thermal ALD of MoSi2 on Mo/Si-terminated tetragonal MoSi2(110) from MoO2Cl2, then SiH3CH3, doses: 10 Pa for 2 s then 100 Pa for 10 s, with 5 s purges by a mean-field microkinetic model on rev-vdW-DF2 (worse than guessing on published processes) (remark: this model missed its lab check; saturation is unsure, as dense layers rebuild the surface; no growth of MoSi2, with solid SiO2 favoured; that may be false, as this functional puts deposition too far uphill) → net growth per cycle (GPC) of Mo at 400 °C 0.00 atoms/nm², net growth per cycle (GPC) of Si at 400 °C 0.00 atoms/nm²